A (101) film of RhAuIn4 (about 7 Å thick ({111} on the underlying cubic axes), with Al for the outermost In) was studied in GGA-PBEsol, where its work function φ equals 4.2 eV.
orthorhombic Al5P2Sb3 (space group Imm2) was studied in r²SCAN, where its electron band mass equals 0.37 m_e.
The (001) surface of ZnSiO3 (space group Pnma) (9.6 Å film) was studied in GGA-PBEsol, where its conduction band minimum below the vacuum level equals 4.2 eV.
Within Stillinger-Weber (force field), tetragonal Zn5S4Se (space group I-4) is found to have a compression modulus of 79 GPa.
Within DD-RSH-CAM, a bromine dopant on an oxygen site in lithium niobate-type magnesium titanate (1/24 substitution) is found to have a theoretical occupied-unoccupied gap of 3.709 eV, a total spin magnetic moment of the cell of 1 Bohr magnetons and a maximum local spin moment of 0.877 Bohr magnetons.
Within r²SCAN, an aluminum dopant on a silicon site in cubic Co3Si (space group Fm-3m) (1/8 substitution) is found to have a DOS near E_F (about ±0.4 eV) of 0.593 states/eV per atom, a spin polarisation of the electronic states near the Fermi level of -46.17 %, a total spin magnetic moment of the cell of 35.7 Bohr magnetons and a maximum local spin moment of 1.928 Bohr magnetons.
the orthorhombic In4RuLa (001) surface (space group Pmma) (film thickness 14.8 Å) was studied in HSE, where its work function φ equals 3.3 eV.
Within r²SCAN, a neutral Au-on-La antisite (17-fold site) in La3Au8In3 (space group P-1) (28-atom cell, from the pure elements) (remark: doubtful: it includes the strain energy of another functional's geometry) is found to have a formation energy of 3.4 eV.
Within HSE, the monoclinic TaBa2N3 (001) surface (space group C2/c) (film thickness 19.7 Å) is found to have a theoretical lowest direct bandgap of 2.846 eV.
Within HSE, the L12 Pt3Mn (311) surface (film thickness 4.7 Å) is found to have a theoretical band-gap energy of 0.0 eV.
Within PET-MAD-S 1.6 (machine-learned potential), hexagonal GaCoZr (space group P-62m) is found to have an average volume per atom of 15 Å³/atom.
A 2D sheet of InSbSe was studied in r²SCAN, where its lattice parameter a equals 4.082 angstrom, its lattice parameter b equals 6.884 angstrom and its distance between the outermost atomic planes equals 4.234 angstrom.
the tetragonal PtTl2Cl5Br (100) surface (space group I4mm) (film thickness 13.8 Å) was studied in HISS, where its theoretical lowest direct bandgap equals 3.437 eV.
Within GGA-PBEsol, the trigonal plutonium(III) oxysulfide (11-20) surface (space group P-3m1) (film thickness 7.6 Å) (remark: doubtful) is found to have a work function φ of 2.9 eV.
monoclinic Ga3InTeSe3 (space group Cm) was studied in MACE-MPA-0+D3(BJ) (machine-learned potential), where its formation enthalpy equals -0.5 eV per atom.
A neutral Te vacancy (next to 1 In, 2 La and 3 Sr) in Sr2LaInTe4 (space group P2/m) (32-atom cell, from the pure elements) was studied in PET-OMat-S+D3(BJ) (machine-learned potential), where its formation energy equals 3.9 eV.